Simulation summary

- bare platinum(111), tetrakis(dimethylamido)hafnium adsorbed on a full inhibitor layer of bis(dimethylamino)dimethylsilane (bound by SiMe2(NMe2)2 → SiC6H17N2* + ½ H2; 1.2 per nm²), less one molecule per cell,, lateral cell area 1.67 nm², under 10 Pa of gas: transition-state theory on optB88-vdW//r²SCAN+rVV10 (remark: not checked against measurements; with estimated vibrations) log10(θ) at adsorption-desorption equilibrium for the intact molecule, 250 °C, reactions ignored 0.0
- InGaZnO4 (P2/m), P on O's site, Ga and Zn ordered in rows, charge 0, spin 1/2, on the O site with 2 Ga and 2 Zn at a mean 2.03 Å, about Cs symmetry, nucleus: O with 2 Ga at 1.86 to 1.87 Å and 1 Zn at 2.04 Å, 2.96 Å from the atom with the most spin: DFT-HSE06 (remark: this charge is never the stable one) PAW-sphere p spin population of the atom 0.031 electrons
- one W atom on free-standing graphene with a trivacancy: RPBE on r²SCAN+rVV10 geometries (remark: the same calculation in r2SCAN+rVV10 missed its lab check; may not be converged) penetration transition-state energy vs. free atom -8.22 eV, energy of the penetration transition state referenced to the adatom on the pristine sheet -8.16 eV
- W (Im-3m), (6 5 -1) surface, unreconstructed, vicinal to (110): DFT-PBEsol (remark: not checked against measurements) surface formation energy 3.76 J/m^2
- alpha-quartz silica, substitutional magnesium on the silicon site neighboring interstitial hydrogen, charge 0, spin 1/2, about C1 symmetry, nucleus: Si with 4 O at 1.61 Å, 1.61 Å from the atom with the most spin: PBEsol on HSE06 geometries spin-up minus spin-down electron count in the atom's Voronoi cell 0.001 electrons
- the 180° domain wall on (11-20) in wurtzite Al0.917Gd0.083N, the armchair inversion boundary, one random arrangement of 240 sites: r²SCAN+rVV10 mean Al bond length in the bulk-like region of a domain 1.902 Å, mean Gd bond length in the bulk-like region of a domain 2.229 Å, average aluminum bond length at the domain wall 1.895 Å, average gadolinium bond length at the domain wall 2.262 Å
- gaseous PtF3, name: platinum trifluoride: binary-encounter-Bethe (BEB) theory on Hartree-Fock orbitals with an ωB97M-V threshold (remark: not checked against measurements; Hartree-Fock's electronic state may differ from DFT's) total ionization cross section at an incident electron energy of 200 eV 6.69 Å², total ionization cross section at an incident electron energy of 500 eV 4.46 Å², total ionization cross section at an incident electron energy of 1000 eV 2.85 Å²
- (2×1)-reconstructed Si(100) surface with each dimer atom capped by one Cl, surface Si atom (bonded to 3 Si, and to N of the adsorbate; 2.0 Å below the adsorbate-free surface's top heavy atom) beside intact adsorbed imidazole, adsorption density 0.85 nm⁻²: r²SCAN+rVV10 (remark: a bond of the surface opens) smallest bond length d(Si–Si) 2.35 Å, max. Si-Si bond distance 2.40 Å, substrate–adsorbate bond distance d(Si–N) 1.83 Å
- reaction TiCpCl* → Ti(Cp)* + Cl* on Si-terminated C49-TiSi2(021) (axes a < c < b): rev-vdW-DF2 (remark: this method puts whole depositions too far uphill; the surface itself rearranges) reaction energy for separately adsorbed reactants and products -0.25 eV
- clean (100)-oriented TiN surface, (2,4-dimethylpentadienyl)(ethylcyclopentadienyl)ruthenium adsorbed on a full inhibitor layer of butanethiol (bound by BuSH → C4H9S* + ½ H2; 5.6 per nm²), lateral cell area 1.78 nm², under 10 Pa of gas: transition-state theory on rev-vdW-DF2//r²SCAN+rVV10 (remark: not checked against measurements; the reference layer relaxed to a lower form; with estimated vibrations) log10(θ) at adsorption-desorption equilibrium for the intact molecule, 250 °C, reactions ignored -12.0
- dissociative attachment of a free electron to SiClBr2I (gas phase, products SiClBr2⁻ and I): PBE0-D3(BJ)//ωB97X-D3(BJ) (remark: not checked against measurements) 0 K thermochemical threshold energy 0.03 eV
- bare ruthenium(0001), reaction Hf(NMe2)4 → Hf(NMe2)3* + NMe2* (Hf(NMe2)4 = tetrakis(dimethylamido)hafnium) at a full inhibitor layer of methoxytrimethylsilane (bound by SiMe3(OMe) → SiC4H11O* + ½ H2; 2.5 per nm²), less one molecule per cell,, 1.57 nm² of surface per supercell: rev-vdW-DF2//r²SCAN+rVV10 (remark: not checked against measurements) energy change of reaction from isolated reactants to adsorbed products -0.63 eV
- gaseous TaF2(NH2), name: amidodifluorotantalum: binary-encounter-Bethe (BEB) theory on Hartree-Fock orbitals with an ωB97M-V threshold (remark: not checked against measurements; Hartree-Fock's electronic state may differ from DFT's) total ionization cross section at an incident electron energy of 50 eV 8.12 Å², total ionization cross section at an incident electron energy of 70 eV 8.81 Å², total ionization cross section at an incident electron energy of 100 eV 8.85 Å², total ionization cross section at an incident electron energy of 200 eV 7.47 Å², total ionization cross section at an incident electron energy of 500 eV 4.66 Å², total ionization cross section at an incident electron energy of 1000 eV 2.90 Å²
- slab model of the tetragonal Hf0.5Zr0.5O2 (001) surface (P42/nmc, free-standing, 7 cation layers), indices defined for lattice constants 3.6, 3.6, 5.2 Å, hafnium and zirconium occupying alternate planes, nothing adsorbed: r²SCAN+rVV10 (remark: this method missed its lab check) (d_1,2 − d_bulk)/d_bulk for cation planes numbered from the surface (mean over both sides of the slab) 1.8 %, (d_2,3 − d_bulk)/d_bulk for cation planes numbered from the surface (mean over both sides of the slab) 0.8 %, (d_3,4 − d_bulk)/d_bulk for cation planes numbered from the surface (mean over both sides of the slab) 0.3 %
- Sn3ZnZr5 (P63/mcm, No. 193), after r2SCAN structural relaxation: DFT-PBEsol a-axis ρ₀λ figure of merit in the constant-mean-free-path approximation 39.6 ×10⁻¹⁶ Ω m², c-axis ρ₀λ figure of merit in the constant-mean-free-path approximation 11.0 ×10⁻¹⁶ Ω m², ρ_0λ from the directionally averaged conductivity in the constant-mean-free-path approximation 21.3 ×10⁻¹⁶ Ω m²
- GePd2Y (Pnma, No. 62), crystal structure from r²SCAN, lattice constants ordered c < b < a: r²SCAN + spin-orbit coupling + Boltzmann transport with a constant mean free path (remark: the same calculation in r2SCAN missed its lab check; so anisotropic that a polycrystal's value can lie far from the mean) ordinary low-field Hall coefficient R_H for B ∥ a at 295 K (negative for electrons) -1.86 ×10⁻¹⁰ m³/C, low-field Hall coefficient R_0 for H ∥ b at T = 295 K 3.61 ×10⁻¹⁰ m³/C, weak-field ordinary Hall constant at 295 K for a c-axis field (positive if hole-like) -12.4 ×10⁻¹⁰ m³/C, ordinary R_H at 295 K (low-field limit, directional average, negative if electron-like) -3.56 ×10⁻¹⁰ m³/C
- the reaction TaBr5* + AlI3* → AlBrI3* + TaBr4* on Al-terminated Al3Ta(110): harmonic transition-state theory on rev-vdW-DF2 (remark: this method missed its lab check on barriers; a bond is so stretched that an adsorbate may be little more than its pieces; further bonds break past the saddle) log10 k_b (s⁻¹ per site, unit coverages) at 300 °C 1.4
- indium gallium oxide (amorphous, 1 In per 1 Ga), Ga atom (bonded to 4 O; 3.74 Å from the defect) at an O vacancy holding one H (charge +1; as H on metal; the missing O was bonded to 4 In; nearest metals In at 2.2 Å, In at 2.3 Å, In at 2.4 Å, In at 2.5 Å and In at 3.7 Å): DFT-r2SCAN (remark: not checked against measurements; a learned potential made the glass; without the cell's charged background, about 0.2 eV higher per unit of positive charge; with the core hole its sign may differ) initial-state Ga 1s binding energy relative to the average for gallium in the defect-free film -0.27 eV, initial-state Ga 1s core-level binding energy shift relative to the same atom in the defect-free structure 0.06 eV
- gaseous BCl(OH), name: chloro(hydroxo)boron: PBE0-D3(BJ)//ωB97X-D3(BJ) (remark: not checked against measurements) vertical IP 8.80 eV, adiabatic ionization potential 7.15 eV, vertical electron affinity EA_v 0.34 eV, adiabatic EA with the anion optimized to a complex of weakly interacting fragments 1.75 eV, E(neutral) − E(anion) at the optimised anion geometry (weakly bound fragments) 4.40 eV
- monoclinic polymorph of ZrO2 (P21/c) with 12.5% overall cation-site Si occupancy built up by filling adjacent cation layers in turn parallel to the bc plane of the polar phase, Zr28Si4O64 cell at its equilibrium lattice parameters: DFT-HSE06 (remark: not checked against measurements) computed E_gap (counting any defect levels) 5.04 eV
- freestanding (001)-oriented film of θ-phase Al2O3 (C2/m, 6 cation layers thick), indexed on a 11.8 × 2.9 × 5.6 Å cell, 2×1 cell, with 1 × (O replaced by 2 Cl) on each face per 34 Å² cell: r²SCAN+rVV10 (remark: not checked against measurements; the k-mesh can miss a band edge) χ (bulk CBM, two-surface average) 3.01 eV
- N interstitial at the Σ3 (111)[1-10] symmetric tilt grain boundary in CsCl-type RhAl, Γ = 1/0.61 atoms/nm²: RPBE (remark: not checked against measurements) interstitial segregation energy from bulk RhAl at the lowest-energy segregation site (negative if exothermic) -1.06 eV
- hydroxylated (0001) surface of wurtzite ZnO with 5.6 bridging OH groups per nm², O atom (bonded to Mo, and to Zn of the surface) of intact adsorbed MoO2Cl2, adsorption density 0.92 nm⁻²: r²SCAN ΔSCF on r²SCAN+rVV10 geometries (remark: its lab check passed, but had no case like this; the slab has an unscreened polarization field; partly dissociated, with a bond stretched by over 18%; a bond of the surface opens) final-state (screening) contribution to the O 1s binding energy shift from the substrate line -0.06 eV
- amorphous In-Ga-Zn oxide (In:Ga:Zn = 2:1:2), O atom (bonded to 3 In; 3.63 Å from the defect) at an O vacancy holding two H (charge 0; as two H on metals; the missing O was bonded to 1 In, 1 Ga and 2 Zn; nearest metals Zn at 2.0 Å, Zn at 2.0 Å, Ga at 2.5 Å, In at 2.8 Å and Zn at 3.1 Å): LAK on r²SCAN geometries (remark: such values missed their lab check; a learned potential made the glass; includes a lasting rearrangement of the glass) electric quadrupole coupling constant C_Q of the O-17 nucleus 4.35 MHz
- 3C-SiC (F-43m) with Bi on 1.56% of the C sites (7.6×10²⁰ cm⁻³), periodic array of neutral dopants, at the undoped r2SCAN lattice, no spin-orbit coupling: DFT-r2SCAN (remark: not checked against measurements) electron Fermi energy (E_F − E_c) with the donors replaced by host atoms and their electrons compensated by jellium 0.422 eV
- one iridium atom incorporated on the silicon sublattice in the outermost plane of the silicon-terminated (111) face of CoSi2, off-site relaxation of Ir: RPBE on rescaled rev-vdW-DF2 geometries (remark: the same calculation in rev-vdW-DF2 missed its lab check on pure metals; the thin clean slab is slightly more stable with its upper planes slid) energy to replace one silicon atom with iridium using the elemental solids as reservoirs 0.28 eV, solute segregation energy (zero at the corresponding site 6.1 Å deep, negative where this site is more stable) 0.00 eV
- Ag_Mo in MoSi2(112) (tetragonal, Si-terminated, site depth 3.1 Å): r²SCAN+rVV10 on rescaled rev-vdW-DF2 geometries (remark: the same calculation in rev-vdW-DF2 missed its lab check on pure metals) energy to replace one molybdenum atom with silver using the elemental solids as reservoirs 3.52 eV, solute segregation energy (zero at the corresponding site 5.0 Å deep, negative where this site is more stable) -0.62 eV
- HCOOH* → COOH* + H* on Mo(110) already carrying 10.7 × 10¹⁴ F adatoms/cm², slab area 1.12 × 10⁻¹⁴ cm² per cell: rev-vdW-DF2 (remark: this method missed its lab check on clean surfaces' barriers; the layer rearranges into a higher form than its reference, and a lower one may exist; the layer has a lower arrangement that the search missed; the barrier may be too high, as the path starts above the reactants' lowest state) activation barrier relative to the adsorbed reactant 0.46 eV, reverse activation barrier from the separately adsorbed products 1.05 eV
- Si-Si bond oxidation by peracetic acid in water (Si cluster model SiF3-Si(SiH3)3), 3 additional explicit water molecules, 1 M etchant, stepwise oxidation: PBE0-D3(BJ)/SMD//B3LYP-D4 (remark: this method missed its lab check; the change with temperature is unreliable) log10(k_Eyring/s⁻¹) per bond at 80 °C with 1 mol/L etchant 5.7
- amorphous oxide with a metal composition of In:Ga:Zn = 1:1:4, Ga atom (bonded to 4 O at 1.82 to 1.87 Å) (the highest in coupling of 3 such), quenched, defect-free, sample ID 2: HSE06 on r²SCAN geometries (remark: such values missed their lab check; a learned potential made the glass) ⁷¹Ga QCC (C_Q) 17.3 MHz
- an interstitial H2 molecule in amorphous In-Ga oxide (In:Ga = 2:1): DD-PBE0 (remark: a learned potential made the glass; not checked against measurements) σ of the lowest single-step E_a over void-adjacent sites (H2 → M–H + O–H, q = 0) 0.25 eV, spread (1σ) over sites adjacent to voids in the lowest barrier for an elementary H2 diffusion step at charge 0 0.37 eV
- SrTiO3 (structure type: defect pyrochlore), stress-free, space group Fd-3m: r²SCAN+rVV10 (remark: not checked against measurements; the defect-pyrochlore cell's phonons weren't tested) smallest lattice constant 10.207 Å, second-longest lattice constant 10.207 Å, length of the longest unit-cell vector 10.207 Å, volume per formula unit 66.46 Å³, max. displacement from ideal site 0.12 Å